Simulation summary

PBEsol gives the band of the skeletal bend at C bonded to Mo and O (mixed with the skeletal bend at Mo bonded to three Al and five C; the 3rd highest in wavenumber of 4 such; 2 modes per cell) at the reacting site after the step Mo(CO)6 → Mo(CO)5* + CO* on clean Al(111) surface (1.1 nm² cell) (remark: such values missed their lab check in r2SCAN+rVV10; the product may have lower forms) a harmonic wavenumber (intensity-weighted mean) of 371 cm-1.

PBEsol predicts that the band of the bend of CH bonded to two C (mixed with the C-C stretch of CH bonded to two C; bend of CH bonded to two C and Si; the 4th highest in wavenumber of 7 such; one mode per cell) at the reacting site after the step Si-H* + CoCp2 → Si-C5H5* + CoH(C5H5) on hydrogen-terminated silicon (100)-(2×1) with one hydrogen atom at each end of every dimer (1.2 nm² cell) (remark: the product may have lower forms) has a harmonic wavenumber of 956 cm-1.

rev-vdW-DF2 predicts that the band of the in-plane vibration of H bonded to three Ru (the lower in wavenumber of 2 such; one mode per cell) at the reacting site after the step C5H5* → C5H4* + H* (earlier: Cp is adsorbed alone) on clean Ru(0001) surface (1.0 nm² cell) (remark: such values missed their lab check in r2SCAN+rVV10; the product may have lower forms) has a harmonic wavenumber of 701 cm-1.

PBEsol predicts that the band of the symmetric N-C stretch of CH3 bonded to N (3 modes per cell) at the reacting site after the step Mg-O-H* + Hf(NMe2)4 → Mg-O-Hf(NMe2)3* + HNMe2 (earlier: MgCp2 binds at O-H and loses Cp as CpH, then H2O replaces the grafted group's Cp with OH, releasing CpH) on α-cristobalite SiO2(101) with 4.9 single silanols per nm² (1.6 nm² cell) (remark: such values missed their lab check in r2SCAN+rVV10; the product may have lower forms) has a harmonic wavenumber (intensity-weighted mean) of 954 cm-1.

r²SCAN+rVV10 predicts that the band of the antisymmetric C-H stretch of CH3 bonded to C (6 modes per cell) at the reacting site before the step O-H* + O-SiH2(NHtBu)* → (O)2SiH2* + tBuNH2 (earlier: SiH2(NHtBu)2 binds at O-H and loses NHtBu as tBuNH2) on amorphous InGaZnO₄ with a surface OH density of 6.9 nm⁻² (1.2 nm² cell) (remark: such values missed their lab check in r2SCAN+rVV10; one small patch, and a learned potential made the glass) has a harmonic wavenumber (intensity-weighted mean) of 3086 cm-1, an anharmonic wavenumber (Morse estimate) of 2956 cm-1 and a harmonic wavenumber with D in place of H of 2285 cm-1.

RPBE at r²SCAN's lattice gives a N–Ta defect pair (N_O–Ta_Hf) in ferroelectric orthorhombic HfO₂ (charge 0, at a 4-fold site of O, C1 symmetry, local vibrational mode: the only one) (remark: its lab check passed, but had no case like this; may lie within the host's longitudinal optical band) a harmonic wavenumber of 789 cm-1.

HSE06 at r²SCAN's lattice predicts that a C–Li defect pair (C_O–Li_Ga) in monoclinic Ga₂O₃ (charge +2, at a 6-fold site of Ga, 3-fold site of O and a 4-fold site of O, C1 symmetry, local vibrational mode: the 2nd highest of 3, mainly a stretch of O-C) (remark: its lab check passed, but had no case like this; the structure may be metastable in r2SCAN) has a harmonic wavenumber of 1343 cm-1.

RPBE at r²SCAN's lattice gives Ga on Si's site next to Mg on Si's site in 4H-SiC (P63mc) (4H polytype, charge -1, Cs symmetry, local vibrational mode: the highest of 3, mostly of atoms other than the defect's Mg, in a phonon gap) (remark: its lab check passed, but had no case like this; the ground state's spin is unsure) a harmonic wavenumber of 688 cm-1.